Simulation summary

Q: What does PET-MAD-S 1.6 (machine-learned potential) give for orthorhombic AgSbS (space group Pnma) (remark: without LO-TO splitting)?
A: The highest zone-center phonon is 337 cm-1.

Q: What does optPBE-vdW give for cubic MnFeAl2 (space group Fm-3m) (remark: without LO-TO splitting)?
A: The highest zone-center phonon is 331 cm-1.

Task: estimate the MACE-MPA-0 (machine-learned potential) result for Sc2Ge (space group P4/nmm) (remark: without LO-TO splitting).
Answer: highest zone-center phonon 246 cm-1

Task: estimate the PET-MAD-S 1.6 (machine-learned potential) result for monoclinic YS2 (space group P21/c) (remark: without LO-TO splitting).
Answer: highest zone-center phonon 408 cm-1

Q: What does PBEsol give for monoclinic K2Na2ThO4 (space group C2/m) (remark: without LO-TO splitting)?
A: The highest zone-center phonon is 520 cm-1.

Task: estimate the MACE-MPA-0 (machine-learned potential) result for tetragonal Ir3RhIn4 (space group I4/mmm) (remark: without LO-TO splitting).
Answer: highest zone-center phonon 187 cm-1

Q: What does rVV10 give for rhombohedral Zr3NbTe8 (space group R-3m) (remark: without LO-TO splitting)?
A: The highest zone-center phonon is 209 cm-1.

Task: estimate the SevenNet-0 (machine-learned potential) result for monoclinic Ge2SnTe4 (space group C2/m) (remark: without LO-TO splitting).
Answer: highest zone-center phonon 152 cm-1